Calculated properties

Formula; Symmetry; System; Method; Remark; Result
rock-salt MgO; -; technetium at the magnesium position (Tc_Mg), M_tot = 3 μ_B at q = +2, M_tot = 2 μ_B at q = +1; DD-r²SCAN; such values missed their lab check; emission width at 0 K (hole capture at charge +1) 0.74 eV
baddeleyite-type HfO2; -; tantalum-nitrogen pair (Ta_Hf–N_O), O site, CN = 3 (Hf), d_avg = 2.08 Å, M = 1 μB (q = +3), 0 μB (q = +2), metastable at q = +2; HISS; "one charge is never the lowest (negative U); the pair isn't bound at some charges; the host also self-traps holes; such values missed their lab check"; emission width at 0 K (hole capture at charge +2) 0.58 eV
β-Si3N4; P6_3/m; technetium at the silicon position (Tc_Si), M_tot = 2 μ_B at q = +1, M_tot = 1 μ_B at q = 0; HISS; such values missed their lab check; "emission width at 0 K (electron capture at charge +1) 0.54 eV; emission width at 0 K (hole capture at charge 0) 0.53 eV"
alpha-Al2O3; R-3c; As on Al's site, net spin 1 μB at charge +1 and 0 μB at charge 0; HSE06; "one charge is never the lowest (negative U); such values missed their lab check"; "emission width at 0 K (electron capture at charge +1) 0.86 eV; emission width at 0 K (hole capture at charge 0) 0.74 eV"
monoclinic ZrO2; P2_1/c; gallium at the zirconium position (Ga_Zr), M_tot = 3 μ_B at q = +2, M_tot = 2 μ_B at q = +1; HISS; "the same atoms are lower as another defect; such values missed their lab check"; emission width at 0 K (electron capture at charge +2) 0.59 eV
HfZrO4; Pc; nitrogen at the oxygen position (N_O), O site, CN = 2 Hf + 2 Zr, ⟨d⟩ = 2.19 Å, M = 1 μB (q = 0) and 0 μB (q = -1), metastable geometry for q = 0; HISS; "one charge is never the lowest (negative U); such values missed their lab check"; emission width at 0 K (electron capture at charge 0) 0.56 eV
beta-SiC; -; tungsten at the silicon position (W_Si), M_tot = 0 μ_B at q = +2, M_tot = 1 μ_B at q = +1; HSE06; such values missed their lab check; "emission width at 0 K (electron capture at charge +2) 0.39 eV; emission width at 0 K (hole capture at charge +1) 0.40 eV"
tetragonal SrTiO3; I4/mcm; vanadium (V, which isn't a vacancy) on Ti's site, net spin 0 μB at charge +1 and 1 μB at charge 0; r²SCAN; "depends on the cell's size; may include a distortion of the host itself; such values missed their lab check"; emission width at 0 K (hole capture at charge 0) 0.49 eV
sphalerite ZnSe; -; titanium at the zinc position (Ti_Zn), M_tot = 1 μ_B at q = +1, M_tot = 2 μ_B at q = 0; DD-r²SCAN; such values missed their lab check; "emission width at 0 K (electron capture at charge +1) 0.20 eV; emission width at 0 K (hole capture at charge 0) 0.20 eV"
C; Fd-3m; zinc at a substitutional site (Zn_C), M_tot = 1 μ_B at q = -1, M_tot = 0 μ_B at q = -2; HSE06; such values missed their lab check; "emission width at 0 K (electron capture at charge -1) 0.23 eV; emission width at 0 K (hole capture at charge -2) 0.22 eV"
monoclinic Ga2O3; -; vacancy-carbon pair (v_O–C_O), first O site 3-coordinate by Ga, mean 1.91 Å, second O site 4-coordinate by Ga, mean 2.01 Å, spin-only moments 0 μB (charge +2) and 1 μB (charge +1), charge +2 in a higher-lying local minimum; DD-r²SCAN; "one charge is never the lowest (negative U); such values missed their lab check"; emission width at 0 K (electron capture at charge +2) 0.54 eV
alpha-GaN; -; nitrogen-hydrogen pair (N_i–H_i), M_tot = 0 μ_B at q = +2, M_tot = 1 μ_B at q = +1; DD-r²SCAN; "a lower electronic state was found; the pair isn't bound at some charges; such values missed their lab check"; emission width at 0 K (electron capture at charge +2) 0.52 eV